am-InGaZnO$_{4}$, In atom (bonded to 5 O; 3.63 Å from the defect) at interstitial H (charge +1; as a hydroxyl; nearest metals In at 2.5 Å, Zn at 2.5 Å, Zn at 2.5 Å, Ga at 2.8 Å and Zn at 3.1 Å) / HSE06 on r2SCAN geometries (remark: such values missed their lab check, which had only other elements; a learned potential made the glass) / quadrupole coupling constant C_Q of ¹¹⁵In -193 MHz
amorphous InZnO_x (In/Zn = 2/1), In atom (bonded to 5 O; 3.79 Å from the defect) at interstitial H (charge -1; as a hydroxyl; nearest metals Zn at 2.5 Å, In at 2.5 Å, Zn at 2.5 Å, In at 2.9 Å and Zn at 3.1 Å) / r2SCAN meta-GGA (remark: such values missed their lab check, which had only other elements; a learned potential made the glass; it may ionize in a larger cell; metals trap two of the electrons, and in HSE06 such forms are almost never as stable as charge +1) / quadrupole coupling constant C_Q of ¹¹⁵In 298 MHz / electric field gradient asymmetry parameter 0.51